Formula; Symmetry; Functional; Remark; ΔH_mix relative to NiMn (P4/mmm) and PtMn (P4/mmm) [meV per atom]
tetragonal NiPtMn2; I4/mmm; PBEsol; "not the ground state; doubtful: it includes the strain energy of another functional's geometry"; 10.27